Calculations on an N vacancy (in the electrode's outer plane; nearest its centre are Ti at 2.1 Å, Ti at 2.2 Å and Ti at 2.3 Å) in a stack of monoclinic HfO2(010) between TiN(001) electrodes with 3.7 more O per nm² with PBEsol on r2SCAN geometries (remark: atoms' shifts narrowly missed their lab check; one small model of the interface) yield an initial-state contribution to the defect-induced Ti 2p binding-energy shift of an atom 2.1 Å from the defect's center of -0.14 eV, an initial-state contribution to the defect-induced Ti 2p binding-energy shift of an atom 2.2 Å from the defect's center of -0.40 eV, an initial-state ΔBE(Ti 2p) due to the defect (avg. of 2 atoms, lower ΔBE of 2 site types 2.3 Å from defect center) of -0.39 eV, an initial-state ΔBE(Ti 2p) due to the defect (single atom, higher ΔBE of 2 site types 2.3 Å from defect center) of -0.31 eV, an initial-state contribution to the defect-induced O 1s binding-energy shift of an atom 2.8 Å from the defect's center of 0.08 eV and an initial-state contribution to the defect-induced O 1s binding-energy shift of an atom 2.9 Å from the defect's center of 0.03 eV.